Formula; System; Theory; Remark; (0/-1) charge transition level above the a-La₂O₃ VBM [eV]
an O vacancy with added H near the interface of amorphous La2O3 on amorphous SiO2; 1.8 Å into the amorphous La2O3 from interface 1; HSE06; "one site in one model; the glass itself may hold the carrier; a lower electronic state wasn't relaxed; this method missed its lab check"; 4.34